| formula | symmetry | case | functional | result |
|---|---|---|---|---|
| Ta10Nb | C2/m | - | GGA-PBEsol | θ_D from the mean sound velocity 268.3 K |
| monoclinic YNi4Cu8 | C2/m, no. 12 | neutral nickel on the copper site (14-fold site), 26 atoms per supercell, pure elements as reference | GGA-PBEsol | formation enthalpy -0.03 eV |
| MnP-type PtGe | Pnma, no. 62 | (110) slab, film thickness 4.7 Å | WC | E_vac − E_F 4.79 eV |
| rhombohedral BaSb2Al2O7 | R32, no. 155 | - | HSE | atomic volume 17.3 A^3/atom |
| orthorhombic MgHg3Se2Te2 | Cmm2, no. 35 | neutral tellurium on the selenium site, 32-site supercell | r²SCAN | average outward displacement of the defect's nearest neighbors 0.133 Å; displacement d_max of the most displaced host atom 0.231 Å |
| trigonal Ir2Pt | P-3m1, no. 164 | (0001) slab, film thickness 13.4 Å | r²SCAN | E_surf 2.82 J/m^2 |
| cubic TiTaCr4 | F-43m, no. 216 | substitutional scandium on the titanium site, substituted fraction x = 1/4 | r²SCAN | lattice parameter along the a axis 6.881 Å; mean dopant–neighbour distance over the 16 closest atoms 2.900 Å; ΔV/V (per-atom volumes) 1.091 % |
| tetragonal Sc3Pd2 | P4/mbm, no. 127 | (100) slab, film thickness 7.3 Å | HSE | calculated energy band gap 0.00 eV |